[HSE06 ΔSCF on r2SCAN+rVV10 geometries] SiO2(101) (α-cristobalite, single SiOH: 4.9 nm⁻²), O atom (in C4H10AlO4; bonded to C and Al; accepting an H bond from O) of the adsorbed product of the step O-AlMe(OiPr)* + O3 → O-Al(OiPr)(OOOMe)* (earlier: AlMe2(OiPr) monomer binds at O-H and loses Me as CH4), coverage 0.61 per nm² (remark: not checked against measurements; the product may have lower forms): O 1s core-electron binding energy shift (ΔCEBE) from O bonded to both C and Al in an isolated (CH3)2AlOCH(CH3)2 molecule = 0.31 eV
[PBEsol ΔSCF on HSE06 geometries] Al2O3-on-SiO2 dielectric stack on the (001) surface of silicon, O atom (bonded to 3 Al at 1.76 to 1.98 Å; 4.8 Å into the amorphous Al2O3 from the SiO2/Al2O3 interface nearest the channel's lower face) in a stack (remark: atoms' shifts narrowly missed their lab check; one small model of the interface; a final state kept from drawing electrons into an empty level; includes this model's interface dipole): O 1s binding energy minus its mean inside the amorphous SiO2 on the top side of the channel = -0.07 eV, initial-state term of the O 1s XPS chemical shift, measured from the mean peak position within the amorphous SiO2 layer on the upper channel surface = 0.42 eV, O 1s BE shift due to final-state effects, relative to the average line inside the amorphous SiO2 layer on the upper side of the channel = -0.49 eV
[LAK ΔSCF on r2SCAN geometries] amorphous InGaZnO4, O atom (neighbours Ga at 1.91 Å (which has 3 O), Zn at 2.02 Å (4 O), Zn at 2.07 Å (4 O), Zn at 2.08 Å (4 O); 2.74 Å from the defect) at an O vacancy (charge 0; the missing O was bonded to 2 Ga and 1 Zn; nearest metals Ga at 1.4 Å, Ga at 1.5 Å, Zn at 2.8 Å, In at 2.9 Å and In at 3.4 Å) (remark: not checked against measurements; a learned potential made the glass; includes a lasting rearrangement of the glass): O 1s binding energy relative to the average for oxygen in the defect-free film = -0.39 eV
[PBEsol ΔSCF on HSE06+D3(BJ) geometries] amorphous SiO2 on monolayer MoS2, O atom (bonded to 2 Si at 1.62 to 1.63 Å with an angle of 132°; 7.5 Å into the amorphous SiO2 from the interface) in a stack (remark: atoms' shifts narrowly missed their lab check; one small model of the interface): O 1s XPS peak shift towards higher binding energy from the average position inside the amorphous SiO2 = 0.11 eV, O 1s binding-energy shift in the initial-state approximation, referenced to the mean line inside the amorphous SiO2 layer = 0.12 eV, O 1s binding-energy shift due to final-state effects (reference: average line inside the amorphous SiO2 film) = -0.01 eV